t-phase ZrO₂ (P42/nmc) with 6.25% La (cation-site basis) and 1.56% compensating O vacancies (O-site basis), clamped to the polar phase's (111) plane at -3% biaxial strain, in its own lowest orientation, one quasi-random Zr30La2O63 cell by r²SCAN+rVV10 (remark: the tetragonal cell is distorted, and is tetragonal only on average) => mean Z* of La 4.29 e, mean Z* of Zr 5.26 e, mean Z* of O -2.64 e
O-deficient, La-doped monoclinic HfO₂ (P21/c), 12.5% of cation sites holding La and 3.12% of O sites empty for charge neutrality, clamped to the polar phase's (001) plane at 0% biaxial strain, in its own lowest orientation, one quasi-random Hf28La4O62 cell by r²SCAN+rVV10 => mean Z* of La 4.27 e, mean Z* of Hf 5.09 e, mean Z* of O -2.57 e
O-deficient, La-doped monoclinic HfO₂ (P21/c), 6.25% of cation sites holding La and 1.56% of O sites empty for charge neutrality, clamped to the polar phase's (001) plane at -2% biaxial strain, in its own lowest orientation, one quasi-random Hf30La2O63 cell by r²SCAN+rVV10 => mean Z* of La 4.32 e, mean Z* of Hf 5.13 e, mean Z* of O -2.58 e